Calculated properties

When the point defect V$_\text{Y}$ in monoclinic SrYF$_{5}$ (C2/c, no. 15) is calculated with r²SCAN with HSE06 band edges, the emission linewidth at 300 K for electron capture by the -2 charge state is 1.05 eV.
When the point defect H$_\text{i}$ in monoclinic SrTiSiO$_{5}$ (C2/c, no. 15) is calculated with r²SCAN with HSE06 band edges (remark: further charges may be stable), the emission FWHM at 300 K for hole capture in charge state 0 is 0.73 eV.
We ran r²SCAN+rVV10 with HSE06 band edges on the point defect N$_\text{S}$ in rhombohedral PtS$_{2}$ (R-3m, no. 166) and found that its emission FWHM at 300 K for hole capture in charge state -1 is 0.32 eV.
When the point defect V$_\text{Sr}$ in rock-salt SrO is calculated with r²SCAN with HSE06 band edges, the emission linewidth at 300 K for electron capture by the -1 charge state is 0.54 eV.